First-principles data

| Formula | Case | Theory | Remark | ΔE per added molecule (2.29 → 4.58 molecules/nm², ΔE < 0 favorable) [eV] |
|---|---|---|---|---|
| bare monoclinic HfO2(-111) | ordered monolayer of the carboxylic acid C12H22O2 (R-COOH → RCOO* + H*, R = undec-10-enyl, H* on a surface anion) | rev-vdW-DF2 | not checked against measurements; a small difference, which magnifies errors | -2.3 |